First-principles data

RPBE predicts that rhombohedral scandium sesquioxide (Sc2O3) [#167] has a conduction-band effective mass of 1.77 m0.

GLLB-SC predicts that orthorhombic ordered Ge0.5Si0.5O2 [#65] has a conduction-band effective mass of 0.39 m0.

DFT (PBE) predicts that orthorhombic gallium orthoniobate (GaNbO4) [#65] has a conduction-band effective mass of 0.61 m0.

DFT (PBEsol) gives YInSc8Ga2N12 [C2/m] a conduction-band effective mass of 0.25 m0.

DFT (PBEsol) predicts that cubic sodium wolframate ((001)-plane biaxial strain: +2.4%, cell clamped out of plane) has a conduction-band effective mass of 0.55 m0.

DFT (PBE) gives SnPbTeSe [Cm] (remark: doubtful) a conduction-band effective mass of 0.17 m0.

DFT-LDA predicts that monoclinic ordered MoS0.25Se1.75 [#8] (uniaxially strained by -1.6% along [010]) (remark: doubtful) has a conduction-band effective mass of 0.51 m0.

DFT (PBEsol) gives monoclinic yttrium sesquioxide (Y2O3) [#11] (biaxially strained by -0.75% in the (010) plane) a conduction-band effective mass of 0.97 m0.

DFT (PBE) predicts that orthorhombic CsLaZr2O6 [#38] (uniaxially strained by -1% along [010]) (remark: doubtful) has a conduction-band effective mass of 0.78 m0.

SCAN predicts that Ba2HfZrO6 [P4/mmm] (-2.4% biaxial strain in the (110) plane, other dimensions held) has a conduction-band effective mass of 0.49 m0.

DFT (PBE) predicts that YAl4BN6 [P3m1] (remark: doubtful) has a conduction-band effective mass of 1.76 m0.

DFT (PBE) predicts that rhombohedral ordered Mg0.5Zn0.5O [#166] (biaxially strained by +0.75% in the (0001) plane) has a conduction-band effective mass of 0.26 m0.

LAK predicts that KYS2 [R-3m] (+0.5% uniaxial strain along [11-20]) (remark: doubtful) has a conduction-band effective mass of 0.59 m0.

DFT (r2SCAN) predicts that tetragonal BaAl2TiO6 [#123] (in the unit cell of SrAl2TiO6) has a conduction-band effective mass of 0.99 m0.

DFT (PBEsol) predicts that BiS2 [C2/m] (-0.8% uniaxial strain along [100]) has a conduction-band effective mass of 0.35 m0.

DFT (PBE) gives tetragonal Sn2ZrTiO6 [#99] a conduction-band effective mass of 0.35 m0.

rev-vdW-DF2 gives Ga4Cl7 [R-3m] (at 4 GPa) a conduction-band effective mass of 0.54 m0.

SCAN predicts that monoclinic ZrPtS4 [#12] (uniaxially strained by +1.6% along [001]) has a conduction-band effective mass of 0.40 m0.

vdW-DF gives AlNbO4 [P-4m2] (remark: doubtful) a conduction-band effective mass of 0.77 m0.

DFT (PBEsol) gives trigonal ordered Sc0.5In0.5N [#164] a conduction-band effective mass of 0.39 m0.

AM05 gives CdZnSe2 [R3m] a conduction-band effective mass of 0.08 m0.

DFT (r2SCAN) gives monoclinic Ba2Sb2O5 [#14] (biaxially strained by -1% in the (001) plane) a conduction-band effective mass of 0.58 m0.

PBE+D3(BJ) gives hexagonal MoSeTe [#187] (biaxially strained by +1.5% in the (0001) plane) a conduction-band effective mass of 0.68 m0.

DFT (r2SCAN) predicts that cubic double perovskite Sr2GaSbO6 has a conduction-band effective mass of 0.22 m0.